Crystal, System, Method, Remark, Host strain energy at the saddle point of the hop [eV]
an extra Al atom in amorphous La2O3, "charge +3, mean over cells", r²SCAN, a learned potential made the glass; a saddle is unconfirmed, 5.92